Computed values

[GGA-PBEsol] three-coordinate F in the HfO2 layer of a HfO2 (2 nm)/SiO2 (1 nm) gate stack with an interface dipole of +0.2 V: equivalent oxide thickness = 1.45 nm